Task: estimate the the study of a defect (r2SCAN, against HSE06's band edges) result for a H interstitial in Sc$_2$Mo$_3$O$_{12}$ (Ia$\bar{3}$d).
Answer: ΔH$_f$ of the defect at E$_F$ = E$_{VBM}$ + E$_g$/2 in its most favorable growth limit -0.09 eV

Task: estimate the r²SCAN result for Zn$_2$Al$_2$Se$_5$ (Cmc2$_1$).
Answer: E$_{form}$ -0.9 eV per atom

Task: estimate the r²SCAN result for garnet-type La$_3$Sc$_2$Ga$_3$O$_{12}$.
Answer: calculated band gap 3.9 eV

Task: estimate the r²SCAN result for NiPd5 (P4/nmm).
Answer: modulus of rigidity 61 GPa and Young modulus 164 GPa

Q: What does r²SCAN give for the (10$\bar{1}$2) facet of BaZrGe$_3$O$_9$ (P$\bar{6}$c2)?
A: The γ$_{surf}$ is 1.2 J/m2.

Task: estimate the r2SCAN+rVV10 result for Na$_2$PaI$_6$ (Pnnm).
Answer: density ρ 4.74 g/cm^3, E$_{hull}$ (compound itself excluded from the hull) 11 meV atom⁻¹ and atomization energy per atom 3.26 eV per atom

Task: estimate the r2SCAN+rVV10 result for Rb4Ta5W10N20 (Pmm2).
Answer: bulk elastic modulus 224 GPa

Q: What does r2SCAN+U give for γ-FeO(OH) (Cmc21)?
A: The magnetization M is 0.0 μB/atom.